{"formula": "α-aluminum(III) oxide", "sg": "R-3c", "case": "Ga_Al-Cl_O, charge +2, spin 1/2, about C1 symmetry, nucleus: O with 3 Al at 1.87 to 2.04 Å and 1 Ga at 2.11 Å, 2.64 Å from the atom with the most spin", "xc": "r²SCAN on HSE06 geometries", "remark": "the sign means little, as η is near 1", "quadrupole coupling eQVzz/h of ¹⁷O [MHz]": 1.88}